Task: estimate the r²SCAN+rVV10 result for Tl4SiS4 [Cc].
Answer: heat of formation -0.63 eV atom⁻¹

Q: What does r2SCAN meta-GGA give for BaCuGe [P-6m2]?
A: The signed spin polarisation of the current (majority +, minority −) is 0.00 %, the min. plasma freq. over all directions is 1.41 eV, the maximum directional plasma frequency ωp,max is 5.07 eV, the electron mean free path–resistivity product λρ_0 is 17.4 10⁻¹⁶ Ω m², the best-axis resistivity scaling figure of merit ρ0 × λ is 12.4 10⁻¹⁶ Ω m² and the highest ρλ among the transport axes is 91.2 10⁻¹⁶ Ω m².

Task: estimate the r2SCAN meta-GGA result for the (100) surface of LiGeBO4 [I-4].
Answer: IP 7.70 eV

Q: What does r²SCAN+rVV10 give for InSbS4 [P2/m]?
A: The highest directional κL at 300 K (r2SCAN+vdW) is 11.5 W/(m·K).

Q: What does r2SCAN meta-GGA give for TiSi2O6 [C2/c]?
A: The κ-weighted median phonon MFP (r2SCAN, BTE, 300 K) is 29.6 nm and the proportion of heat-carrying phonon scattering due to four-phonon interactions in an r2SCAN BTE calculation at 300 K is 14.0 %.

Task: estimate the r²SCAN+rVV10 result for Ag2ZnSnTe3Se [Cm].
Answer: volume 30.1 Å^3/atom

Task: estimate the the RPA on a reaction (on r²SCAN's orbitals) result for β-diniobium nitride (reaction: release_N2).
Answer: reaction energy for N2 release in the random phase approximation 5.90 eV per molecule

Task: estimate the r2SCAN meta-GGA result for a (001)-oriented surface of Cs2Li3GaO4 [Ibam] (remark: may be polar).
Answer: surface energy σ 1.48 J/m²

Task: estimate the HSE06 hybrid DFT result for KNaLaTaO5 [P4/nmm].
Answer: computed lowest direct bandgap 5.21 eV

Q: What does AMSET without the carriers' screening of phonons (r²SCAN's bands fitted to HSE06's, with spin-orbit coupling) give for wurtzite cadmium selenide [P6_3mc]?
A: The Fröhlich scattering fraction for electrons in the impurity-free crystal at 600 K is 96 %, the ratio of the maximum n-type power factor along the best axis to the worst-axis power factor at the same carrier concentration (AMSET, 600 K) is 1.1, the peak n-type thermoelectric power factor S²σ at 600 K along the most favorable axis, from AMSET is 4.1 μW/(cm K²), the AMSET n-type conductivity at 600 K for n = 10¹⁹ cm⁻³ is 193 S/cm and the electron mobility at n = 10¹⁹ cm⁻³ and 600 K (AMSET) is 121 cm²/(V s).

Task: estimate the r²SCAN+rVV10 result for GeSiTe3 [C2/m].
Answer: bulk modulus B 22 GPa

Task: estimate the r2SCAN meta-GGA result for 6H-perovskite Ba3NiIr2O9.
Answer: net spin moment 0.40 μB/atom